Calculated properties

At the ωB97X-D3(BJ) level, gaseous 4-MeC6H4NH2⁺ (doublet, cation of: 4-methylaniline) shows a d(N-H) of 1.011 angstrom, a d(N-C) of 1.329 angstrom, a shortest carbon–carbon bond length of 1.369 angstrom, a bond length r_max(C–C) of 1.492 angstrom, a shortest bond distance r(C–H) of 1.093 angstrom and a longest C–H bond distance of 1.106 angstrom. According to r2SCAN meta-GGA, an N dangling bond (backed by two Si) with added H near the interface of SiO2 on Si3N4 (model 2) (1.2 Å from interface 2 on the amorphous Si3N4 side) (remark: one site in one model; this method missed its lab check) has an equilibrium N-H bond length, charge state 0 of 1.007 angstrom, a harmonic wavenumber of the N-H stretching vibration for charge state 0 of 3616 cm⁻¹, an anharmonic N–H stretching frequency, charge state 0 of 3472 cm⁻¹, a harmonic N-D bond-stretching wavenumber, charge state q = 0 of 2642 cm⁻¹ and an anharmonic N-D stretch wavenumber at charge state 0 of 2565 cm⁻¹. At the r2SCAN meta-GGA level, an O vacancy with added NH near the interface of HfO2/SiO2 on Si0.75Ge0.25(001) strained to Si (on the amorphous SiO2 side, 0.1 Å from interface 1 between SiO2 and the top (001) face of Si0.75Ge0.25) (remark: one site in one model; this method missed its lab check) shows an equilibrium N-H bond length, charge state 0 of 1.017 angstrom, a harmonic wavenumber of the N-H stretching vibration for charge state 0 of 3490 cm⁻¹, an anharmonic N–H stretching frequency, charge state 0 of 3345 cm⁻¹, a harmonic N-D bond-stretching wavenumber, charge state q = 0 of 2550 cm⁻¹ and an anharmonic N-D stretch wavenumber at charge state 0 of 2472 cm⁻¹. According to r2SCAN meta-GGA, N in place of O with additional H near the interface of amorphous SiO2 atop amorphous InGaZnO4 in model 2 (1.8 Å from interface 1 on the amorphous SiO2 side) (remark: one site in one model; this method missed its lab check) has an equilibrium N-H bond length, charge state 0 of 1.017 angstrom, a harmonic wavenumber of the N-H stretching vibration for charge state 0 of 3485 cm⁻¹, an anharmonic N–H stretching frequency, charge state 0 of 3339 cm⁻¹, a harmonic N-D bond-stretching wavenumber, charge state q = 0 of 2547 cm⁻¹ and an anharmonic N-D stretch wavenumber at charge state 0 of 2468 cm⁻¹. According to r2SCAN meta-GGA, a regular Si-Si bond with added NH near the interface of SiO2 on Si(001) (model 2) (1.9 Å into the Si from interface 1) (remark: one site in one model; this method missed its lab check) has an equilibrium N-H bond length, charge state 0 of 1.017 angstrom, a harmonic wavenumber of the N-H stretching vibration for charge state 0 of 3468 cm⁻¹, an anharmonic N–H stretching frequency, charge state 0 of 3312 cm⁻¹, a harmonic N-D bond-stretching wavenumber, charge state q = 0 of 2534 cm⁻¹ and an anharmonic N-D stretch wavenumber at charge state 0 of 2451 cm⁻¹. At the r2SCAN meta-GGA level, an N dangling bond (backed by three Ga) with added H near the interface of Al2O3 on GaN(0001) (depth 1.2 Å in the GaN, N-polar (000-1) face against Al2O3, interface 2) (remark: one site in one model; this method missed its lab check) shows an equilibrium N-H bond length, charge state 0 of 1.022 angstrom, a harmonic wavenumber of the N-H stretching vibration for charge state 0 of 3422 cm⁻¹, an anharmonic N–H stretching frequency, charge state 0 of 3274 cm⁻¹, a harmonic N-D bond-stretching wavenumber, charge state q = 0 of 2501 cm⁻¹ and an anharmonic N-D stretch wavenumber at charge state 0 of 2421 cm⁻¹. At the r2SCAN meta-GGA level, the Si₂N dangling-bond center near the Si(001)–Si3N4 interface after H addition (1.4 Å from interface 2 on the amorphous Si3N4 side) (remark: one site in one model; this method missed its lab check) shows an equilibrium N-H bond length, charge state 0 of 1.011 angstrom, a harmonic wavenumber of the N-H stretching vibration for charge state 0 of 3543 cm⁻¹, an anharmonic N–H stretching frequency, charge state 0 of 3391 cm⁻¹, a harmonic N-D bond-stretching wavenumber, charge state q = 0 of 2589 cm⁻¹ and an anharmonic N-D stretch wavenumber at charge state 0 of 2507 cm⁻¹. According to r2SCAN meta-GGA, N on O's site with added H near the interface of amorphous Al2O3 on bixbyite In2O3(001) (7.2 Å into the bixbyite In2O3 from interface 1) (remark: one site in one model; this method missed its lab check) has an equilibrium N-H bond length, charge state 0 of 1.024 angstrom, a harmonic wavenumber of the N-H stretching vibration for charge state 0 of 3362 cm⁻¹, an anharmonic N–H stretching frequency, charge state 0 of 3199 cm⁻¹, a harmonic N-D bond-stretching wavenumber, charge state q = 0 of 2456 cm⁻¹ and an anharmonic N-D stretch wavenumber at charge state 0 of 2369 cm⁻¹. According to r2SCAN meta-GGA, a Si dangling bond (backed by two N and one O) with added NH2 near the interface of Si4O5N2 on Si(001) (1.9 Å from interface 1 on the amorphous Si4O5N2 side) (remark: one site in one model; this method missed its lab check) has an equilibrium N-H bond length, charge state 0 of 1.008 angstrom, a harmonic wavenumber of the N-H stretching vibration for charge state 0 of 3610 cm⁻¹, an anharmonic N–H stretching frequency, charge state 0 of 3470 cm⁻¹, a harmonic N-D bond-stretching wavenumber, charge state q = 0 of 2638 cm⁻¹ and an anharmonic N-D stretch wavenumber at charge state 0 of 2563 cm⁻¹. At the ωB97X-D3(BJ) level, gaseous 4-ClC6H4NH2⁺ (doublet, cation of: 4-chloroaniline) shows a d(N-H) of 1.012 angstrom, a d(N-C) of 1.328 angstrom, a shortest carbon–carbon bond length of 1.368 angstrom, a bond length r_max(C–C) of 1.438 angstrom, a d(C-H) of 1.093 angstrom and a d(C-Cl) of 1.683 angstrom. According to ωB97X-D3(BJ), gaseous 4-NCC6H4NH2 (name: 4-aminobenzonitrile) has a d(N-H) of 1.006 angstrom, a shortest bond distance r(C–N) of 1.153 angstrom, a longest C–N bond distance of 1.384 angstrom, a shortest carbon–carbon bond length of 1.388 angstrom, a bond length r_max(C–C) of 1.442 angstrom and a d(C-H) of 1.094 angstrom.